Computed values

| compound | symmetry | system | method | remark | result |
|---|---|---|---|---|---|
| In3VSe4 | I-43m | - | HSE | - | enthalpy of formation -0.51 eV atom⁻¹ |
| LaRhSi3 | I4mm, #107 | - | PET-OMAD-S (machine-learned potential) | - | enthalpy of formation -0.89 eV atom⁻¹ |
| ordered GaP0.6Sb0.4 | R3m, #160 | ε_[11-20] = +0.8%, uniaxial | HISS | - | V/N 23.3 Å³/atom |
| PbSnTe4Zn2 | C2/m, #12 | - | r²SCAN | - | mass density 7.126 g/cm^3; avg. NN distance rNN 2.967 Å; unit cell dimension a 14.40 Å; b lattice parameter 4.276 Å; c-axis length 7.426 Å; ∠(a, c) of the conventional cell 99.71 ° |
| As6GaIn5 | P31m, #157 | - | HSE | - | calculated E_gap 0.48 eV |
| HfCuAg | I4mm | - | AM05 | - | mean density of states in a window of roughly ±0.2 eV centred on EF 0.559 states/eV per atom; mean Fermi speed 2.663 10⁵ m/s |
| titanium monoselenide | P-6m2, #187 | - | HSE | without LO-TO splitting | highest-frequency Γ mode without LO–TO splitting 301 cm⁻¹ |
| BaLi2O4Ti | I-42m, #121 | ε_[001] = +0.75%, uniaxial | GLLB-SC | - | calculated Eg (direct) 7.255 eV |
| MgCu2SiSeTe3 | Cm | +1.5% biaxial strain in the (001) plane | BLYP | - | E_strain 2.238 meV atom⁻¹; average in-plane stress (tensile positive) 0.837 GPa |
| RuTa2Zr2 | I4/mmm, #139 | - | MACE-MPA-0 (machine-learned potential) | - | V/N 19.2 Å³/atom |
| HfZr4TiN6 | P4mm | - | PET-OMat-S (machine-learned potential) | - | enthalpy of formation -1.79 eV atom⁻¹ |
| Mg2PdAg | P4/mmm | - | LDA+U+SOC | doubtful | mean density of states in a window of roughly ±0.2 eV centred on EF 0.344 states/eV per atom |
| In3Ir2 | P-3m1, #164 | - | GGA-PBEsol | - | C33 278.7 GPa; C44 49.02 GPa; Poisson's ratio (Hill) 0.340; aggregate compressional wave velocity VP 4.205 km s⁻¹; vt (polycrystal) 2.072 km s⁻¹; Debye temperature derived from elastic moduli 258.7 K |
| Hg2S2Te3Zn3 | R3m, #160 | - | Stillinger-Weber (force field) | - | V/N 26.7 Å³/atom |
| CdMg2O3 | P-6m2, #187 | lattice parameters set to Mg2ZnO3 values | HSE | - | calculated E_gap 2.69 eV |
| OS5SrTa2 | Cm, #8 | - | GGA-PBEsol | - | V/N 21.6 Å³/atom |
| Ga4Pd3Y | P4/mmm, #123 | - | r²SCAN | - | enthalpy of formation -0.64 eV atom⁻¹ |
| TiW | P21/m | - | HSE | - | V/N 16.1 Å³/atom |
| Li2PtSb | F-43m, #216 | - | rev-vdW-DF2 | - | mean density of states in a window of roughly ±0.2 eV centred on EF 0.320 states/eV per atom; mean Fermi speed 7.923 10⁵ m/s |
| AsBSi2 | I-42d, #122 | - | r²SCAN | - | enthalpy of formation -0.10 eV atom⁻¹ |
| BeSe2Zn | Pmc2_1, #26 | - | HSE | - | calculated E_gap 3.42 eV |
| Al2CoPt | P2_1, #4 | - | PBEsol+SOC | - | mean density of states in a window of roughly ±0.4 eV centred on EF 0.644 states/eV per atom; highest spin magnetic moment among all atomic sites 0.611 μB; max. abs. orbital moment on a single atom 0.032 μB |
| ordered ScSi0.75Ge0.25 | Cm, #8 | - | r²SCAN | - | avg. distance from Si to its 2 NNs 2.461 Å; avg. distance from Ge to its 2 NNs 2.505 Å |
| SrPtSn2Si | I4mm | - | MS1 | - | V/N 23.3 Å³/atom |